DFT results

O interstitial at the asymmetric Σ27 (1 -4 1)/(-11 -4 5) grain boundary in fcc Cu (35.4° misorientation), site ranked 12 of 91 by stability with a machine-learned interatomic potential (1 = most stable), 1.23 solute atoms/nm²; RPBE (remark: not checked against measurements; the solute changed the boundary's structure); impurity segregation energy from the most stable site in the copper bulk (negative if the impurity is bound): -0.82 eV